Calculated properties

Calculations on the etch step (*Si)SnF3 → *SiF + SnF2(g) (SnF2 leaving; once the site has reacted with 2 F2; Sn in place of the reacting Si atom) on Si(100)-(2×1), with one F on each dimer atom (1.18 nm² cell) with r2SCAN+rVV10 (remark: may include the relief of strain in an etched pit) yield a change in outward dipole moment per cell after the reaction step and removal of any gaseous product, relative to the surface before the step of 0.21 e Å. Calculations on the aqueous Si(OH)3-F + H2O reaction (Si-F cleavage) (1 further explicit water, in pure water, associative path) with LC-ωPBE-D3(BJ)/SMD//B3LYP-D4 (remark: this method missed its lab check) yield a ΔG‡ at 25 °C (maximum rise in G from the reactants or any prior minimum) of 96.7 kJ mol⁻¹ and a log10(k_Eyring/s⁻¹) per bond at 25 °C in pure water of -4.1.